DFT results

Q: What does a collision-limit estimate on PBE0-D3(BJ) with Lindemann falloff give for the gas-phase reaction SiH3N(CH3)2 → SiH2N(CH3)2 + H (remark: not checked against measurements)?
A: The log10 of an upper bound on the rate constant in s⁻¹ (300 °C, in 100 Pa of N2) is -15.3.

Task: estimate the r2SCAN+rVV10 result for Ir_4 cluster on monolayer WSe2 (lowest-energy 3D or upright configuration).
Answer: shortest Ir-Ir distance within the cluster 2.46 Å, shortest distance to a surface Se atom 2.38 Å, net Bader charge on the cluster 0.11 e, net Hirshfeld spin moment on the cluster 0.0 μB and adhesion energy against the free cluster frozen in this shape (positive if bound) 4.30 eV

Task: estimate the rev-vdW-DF2 result for the band of the C-H stretch of CH2 bonded to C and N (the lower in wavenumber of 2 such; one mode per cell) at the reacting site after the step O-H* + O-Hf(NEtMe)3* → (O)2Hf(NEtMe)2* + HNEtMe (earlier: Hf(NEtMe)4 binds at O-H and loses NEtMe as HNEtMe) on amorphous SiO2 with a surface OH density of 4.1 nm⁻² (1.5 nm² per periodic cell) (remark: not checked against measurements; one small patch, and a learned potential made the glass; the product may have lower forms).
Answer: infrared intensity (per cell, field normal to the surface) 43 km/mol

Task: estimate the r2SCAN result for shear displacement of 1/2[1-10] across the (111) slip plane in cubic zinc selenide [F-43m] (on the shuffle plane, hole density n_h = 2×10²⁰ /cm³ (free carriers)).
Answer: slip vector length 4.007 Å